Calculated properties

[RPBE//PBE0-D3(BJ)] gas-phase reaction CH2CCHNH2 → CHCCHNH + H2 (remark: not checked against measurements): enthalpy of reaction at 298 K = 115.8 kJ/mol
[ωB97M-V//ωB97X-D3(BJ)] gas-phase ligand exchange between WO2Cl2 and SiH2Cl2 to form WH(O)2Cl and SiHCl3 (remark: not checked against measurements): ΔH_rxn at 298 K = 27.6 kJ/mol, Gibbs free energy of reaction at 100 °C and 1 bar = 25.9 kJ/mol, Gibbs free energy of reaction at 200 °C and 1 bar = 25.4 kJ/mol, Gibbs free energy of reaction at 300 °C and 1 bar = 24.8 kJ/mol, Gibbs free energy of reaction at 400 °C and 1 bar = 24.2 kJ/mol
[r²SCAN-D4//ωB97X-D3(BJ)] gas-phase protonolysis of the Rh–Cp bond in CpRh(CO)2 by CH3SH, giving Rh(CH3S)(CO)2 + CpH (remark: the same calculation in ωB97M-V missed its lab check on transition metals' reaction enthalpies): ΔH_rxn at 298 K = 100.1 kJ/mol
[PBE0-D3(BJ)//ωB97X-D3(BJ)] gas-phase reaction MoH2Cp2 + Si(NH2)4 → MoH2(NH2)Cp + Si(NH2)3(cyclo[CHCHCHCHCH]), second reactant: a molecular model of an amino group; surface modeled: silicon nitride (remark: not checked against measurements): ΔH_rxn at 298 K = 261.5 kJ/mol